Calculated properties

At the r2SCAN+D3(BJ) level, ScIn2GaN4 in C2/m (under biaxial strain of +3% in the (010) plane, other dimensions fixed) (remark: doubtful) shows an ε∞ (isotropic average) of 9.316 and a direction-averaged n(0) of 3.052.
At the r2SCAN level, In2PbI5Cl in P1 shows an ε∞ (isotropic average) of 5.029 and a direction-averaged n(0) of 2.243.
At the PBEsol level, Cs2Na2OAt2 in I4/mmm (remark: doubtful) shows an ε∞ (isotropic average) of 3.781 and a direction-averaged n(0) of 1.944.
At the PBEsol level, Sr2AlNbO6 in P4/mmm (remark: doubtful) shows an ε∞ (isotropic average) of 4.963 and a direction-averaged n(0) of 2.228.
At the r2SCAN+D3(BJ)-ATM level, Cs2PoI6 in I4/m (+4.5% equibiaxial strain in (001)) shows an ε∞ (isotropic average) of 4.310, a direction-averaged n(0) of 2.076 and an optical birefringence (extraordinary minus ordinary) of 0.015.
At the PBEsol level, SrZrAsPO8 in Cm shows an ε∞ (isotropic average) of 3.243 and a direction-averaged n(0) of 1.801.
At the PBEsol level, BaHN in Cmcm shows an ε∞ (isotropic average) of 4.821 and a direction-averaged n(0) of 2.196.
At the r2SCAN+D3(BJ)-ATM level, monoclinic AlNbO4 in C2/m (under biaxial strain of +2% in the (001) plane, other dimensions fixed) shows an ε∞ (isotropic average) of 3.911 and a direction-averaged n(0) of 1.978.
At the PBEsol level, Au4SnSiS6 in Cm (remark: doubtful) shows an ε∞ (isotropic average) of 7.039 and a direction-averaged n(0) of 2.653.
According to EV93, Hf3TiRh4Bi4 in P-43m (remark: doubtful) has an ε∞ (isotropic average) of 19.73 and a direction-averaged n(0) of 4.442.
According to r2SCAN, BaSr2Ca2O5 in C2/m has an ε∞ (isotropic average) of 3.641 and a direction-averaged n(0) of 1.908.
At the PBEsol level, LaAuSe2 in C2/m (-3% equibiaxial strain in (001)) (remark: doubtful) shows an ε∞ (isotropic average) of 9.628 and a direction-averaged n(0) of 3.103.
At the r2SCAN level, Ba4SrAu2S2O6 in C2/m shows an ε∞ (isotropic average) of 4.641 and a direction-averaged n(0) of 2.154.
At the PBEsol level, KNaI2Cl4 in P-1 shows an ε∞ (isotropic average) of 3.271 and a direction-averaged n(0) of 1.808.
According to r2SCAN, Li3TaO4 in C2/m has an ε∞ (isotropic average) of 3.715 and a direction-averaged n(0) of 1.927.
At the r2SCAN level, AlInGa2O4F4 in Amm2 shows an ε∞ (isotropic average) of 2.888 and a direction-averaged n(0) of 1.700.
According to AM05, Al3GaC2O2 in Fmm2 (under uniaxial strain of -0.8% in the [010] direction) (remark: doubtful) has an ε∞ (isotropic average) of 5.729 and a direction-averaged n(0) of 2.393.
According to r2SCAN, LaAlF6 in R-3 has an ε∞ (isotropic average) of 1.905, a direction-averaged n(0) of 1.380 and an optical birefringence (extraordinary minus ordinary) of 0.000.
At the EV93 level, ZnAl2Se4 in P-42m (under uniaxial strain of +0.75% in the [110] direction) shows an ε∞ (isotropic average) of 5.738 and a direction-averaged n(0) of 2.395.
At the r2SCAN+D3(BJ)-ATM level, Zn2GeSe4 in I-42m shows an ε∞ (isotropic average) of 6.699 and a direction-averaged n(0) of 2.588.
According to PBEsol, ScInS2 in P6_3/mmc (remark: doubtful) has an ε∞ (isotropic average) of 11.66 and a direction-averaged n(0) of 3.415.
At the AK13 level, AlBNAs in Amm2 shows an ε∞ (isotropic average) of 5.280 and a direction-averaged n(0) of 2.298.
According to r2SCAN, Ga4AlP5 in Imm2 has an ε∞ (isotropic average) of 8.922 and a direction-averaged n(0) of 2.987.
At the PBEsol level, CdZn7Se2Te6 in Pmm2 (remark: doubtful) shows an ε∞ (isotropic average) of 8.846 and a direction-averaged n(0) of 2.974.
At the PBEsol level, Rb2LiTcO4 in I-4 (remark: doubtful) shows an ε∞ (isotropic average) of 4.929 and a direction-averaged n(0) of 2.220.
At the PBEsol level, Cs5NaH4F2 in Cmmm shows an ε∞ (isotropic average) of 2.947 and a direction-averaged n(0) of 1.717.
According to r2SCAN, PdF4 in Fdd2 (under biaxial strain of +2.4% in the (001) plane, other dimensions fixed) (remark: doubtful) has an ε∞ (isotropic average) of 3.965 and a direction-averaged n(0) of 1.991.
According to PBEsol, Sr3Zn3BiAs2H3 in R3 (remark: doubtful) has an ε∞ (isotropic average) of 11.77 and a direction-averaged n(0) of 3.431.
At the LDA level, BaYSe2F in P4/mmm (under biaxial strain of -3% in the (001) plane, other dimensions fixed) shows an ε∞ (isotropic average) of 6.032, a direction-averaged n(0) of 2.456 and an optical birefringence (extraordinary minus ordinary) of -0.424.
At the HLE16 level, Li2BeSi in F-43m shows an ε∞ (isotropic average) of 15.77, a direction-averaged n(0) of 3.971 and an optical birefringence (extraordinary minus ordinary) of 0.000.
At the LDA level, CdGa2O4 in P-42m (+2.4% biaxial strain in the (001) plane) shows an ε∞ (isotropic average) of 4.045 and a direction-averaged n(0) of 2.011.
At the PBEsol+D3(BJ) level, Rb2AsCl5 in I4mm (constrained to the Rb2AsBr5 lattice) shows an ε∞ (isotropic average) of 2.627, a direction-averaged n(0) of 1.621 and an optical birefringence (extraordinary minus ordinary) of -0.145.